Computed values

a Ge dangling bond (backed by two Si and one Ge) near the interface of SiO2 on relaxed Si0.5Ge0.5(001), 1.4 Å into the Si0.5Ge0.5 from interface 1, total charge 0, reaction: Ge• + HF → Ge-F + H / r2SCAN+rVV10 (remark: one path at one site in one model; the released atom ends up bonded, not free; not checked against measurements) / activation barrier in the forward direction: 1.71 eV / reverse activation energy: 1.20 eV / ΔE = E_final − E_initial: 0.51 eV
a C dangling bond (backed by three Si, a C adatom on the hollow site) near the interface of SiO2 on the polar faces of 4H-SiC (model 3), 0.5 Å into the amorphous SiO2 from interface 1, the Si face, (0001), of 4H-SiC against SiO2, total charge 0, reaction: C• + H2 → C-H + H / r2SCAN+rVV10 (remark: one path at one site in one model; the reactants have a lower arrangement; the same calculation in HSE06 missed its lab check) / activation barrier in the forward direction: 0.08 eV
near-interface trivalent silicon (two Si back bonds, one O back bond), HfO2 on Si(001), 0.6 Å into the Si from interface 2, the lower (001) face of Si against HfO2, total charge 0, reaction: among the atoms of Si-F + H2O, a step that breaks Si-F, Hf-O, O-Hf, Hf-O and O-H and forms Si-O, O-Hf, O-H, Hf-F and Hf-O / r2SCAN meta-GGA (remark: one path at one site in one model; a more direct path may be much lower; an end point may not be fully relaxed; not checked against measurements) / activation barrier in the forward direction: 1.85 eV
normal Ge-Ge bond near the interface between Ge(001) and GeO2, 1.1 Å into the Ge from interface 1, total charge 0, reaction: Ge-Ge + HCl → Ge-Cl + H-Ge / HISS (remark: one path at one site in one model; may include a change elsewhere in the stack; not checked against measurements) / activation barrier in the forward direction: 2.21 eV / reverse activation energy: 0.76 eV / ΔE = E_final − E_initial: 1.45 eV
an O vacancy near the interface of SiO2 on Si(001), 0.1 Å into the Si from interface 1, total charge 0, reaction: Si-Si + HCl → Si-Cl + H-Si / r2SCAN+rVV10 (remark: one path at one site in one model; not checked against measurements) / activation barrier in the forward direction: 1.07 eV / reverse activation energy: 0.78 eV / ΔE = E_final − E_initial: 0.29 eV
regular Si–O bond in the interfacial region of HfSiO4 on Si(001), 0.1 Å into the Si from interface 1, the upper (001) face of Si against HfSiO4, total charge 0, reaction: among the atoms of Si-O + H2O, a step that breaks O-H and forms Si-O and O-H / r2SCAN+rVV10 (remark: one path at one site in one model; a more direct path may be much lower; not checked against measurements) / activation barrier in the forward direction: 1.80 eV / reverse activation energy: 0.56 eV